crystal; symmetry; case; theory; remark; result
BaScAgSe3; P21/m; -; r2SCAN meta-GGA; -; "smallest first-neighbour distance of barium 3.255 Å; longest Ba–X distance (X = first-shell neighbor) 3.475 Å"
BaPd2Ga; R-3m; (0001)-plane biaxial strain: -1.5%, cell clamped out of plane; r2SCAN meta-GGA; doubtful; smallest first-neighbour distance of barium 3.332 Å